compound; space group; system; theory; valence band maximum below the vacuum level [eV]
LiAgF4; P21/c; (001) facet, 12.1 Å thick; GGA-PBEsol; 8.40